{"formula": "GdCu4Ag", "sg": "F-43m", "xc": "r²SCAN", "average Bader volume of Gd [Å^3]": 16.0, "average Bader volume of Cu [Å^3]": 13.8, "average Bader volume of Ag [Å^3]": 19.0}
{"formula": "Cd₅GeBr₁₂", "sg": "C2/m", "xc": "HSE", "calculated band gap including spin-orbit coupling [eV]": 3.36}
{"formula": "IrPd2Pt3", "sg": "C2/m", "xc": "r²SCAN", "magnetization M [μB/atom]": 0.00}
{"formula": "ScZrCu₂", "sg": "Cmcm", "xc": "r²SCAN", "Sc 3d PDOS at EF (states/eV/Sc atom)": 0.66, "Zr 4d PDOS at EF (states/eV/Zr atom)": 1.05, "Cu 3d PDOS at EF (states/eV/Cu atom)": 0.092}
{"formula": "Sr₃In₄Ga₂", "sg": "C2/m", "xc": "r²SCAN", "unscreened Drude plasma energy [eV]": 2.64, "lowest principal unscreened plasma frequency [eV]": 2.05, "lowest-energy plasmon [eV]": 11.02, "αs (opaque sample) [%]": 43, "light transmittance τv of a 10 nm layer [%]": 18, "width of the hyperbolic region [eV]": 0.00}
{"formula": "FeRh₄AgGa₂", "sg": "P4/mmm", "xc": "r²SCAN", "Fe 3d PDOS at EF (states/eV/Fe atom)": 0.25, "Rh 4d PDOS at EF (states/eV/Rh atom)": 0.47, "Ag 4d PDOS at EF (states/eV/Ag atom)": 0.16, "Ga 4s PDOS at EF (states/eV/Ga atom)": 0.022, "Ga 4p PDOS at EF (states/eV/Ga atom)": 0.12}
{"formula": "Cs2Mg(SCN)4·2H2O", "sg": "C2/c", "xc": "HSE", "calculated direct band gap [eV]": 5.12, "calculated band gap including spin-orbit coupling [eV]": 5.11}
{"formula": "BaCu₂Ge₃O₉·H₂O", "sg": "Cmcm", "xc": "r²SCAN", "a-axis hole mass mh,a [m_e]": 0.87}
{"formula": "Sr₂CoTcO₆", "sg": "P1̄", "xc": "r2SCAN+U", "hole effective mass along a direction 9° from [11̄0] [m_e]": 2.5, "mh* (9° from c*) [m_e]": 4.5, "hole effective mass along a direction 3° from [110] [m_e]": 14}
{"formula": "Sc6Al2CO", "sg": "Fm-3m", "xc": "r²SCAN", "Sc 3d PDOS at EF (states/eV/Sc atom)": 0.76, "Al 3p PDOS at EF (states/eV/Al atom)": 0.012, "C 2p PDOS at EF (states/eV/C atom)": 0.023, "O 2p PDOS at EF (states/eV/O atom)": 0.018}
{"formula": "CuNi3Se4", "sg": "P-4m2", "xc": "r²SCAN", "mean atomic volume [A^3/atom]": 19.1}
{"formula": "K₃Ca₂RhO₆", "sg": "C2/m", "xc": "r²SCAN", "electron effective mass me* along the a direction [m_e]": 3.0, "effective electron mass in the b direction [m_e]": 14}
{"formula": "HfTiZn6", "sg": "P4/mmm", "xc": "r²SCAN", "calculated band gap including spin-orbit coupling [eV]": 0.00}
{"formula": "Ca₃HfPt₄", "sg": "P4/mmm", "xc": "r²SCAN", "imaginary part of the interband dielectric function at 3 eV": 5.3, "imaginary part of the interband dielectric function at 5 eV": 7.1}
{"formula": "VNiB₃", "sg": "Cmcm", "xc": "r²SCAN", "V 3d PDOS per atom integrated over occupied states": 3.9, "occupied V 3d band centre relative to EF [eV]": -3.25, "Ni 3d PDOS per atom integrated over occupied states": 8.7, "occupied Ni 3d band centre relative to EF [eV]": -2.98, "B 2p PDOS per atom integrated over occupied states": 2.6, "occupied B 2p band centre relative to EF [eV]": -6.04}
{"formula": "Ag₂Au₂Sb", "sg": "P4/mbm", "xc": "r²SCAN", "Sb 5p PDOS per atom integrated over occupied states": 3.4, "occupied Sb 5p band centre relative to EF [eV]": -3.45}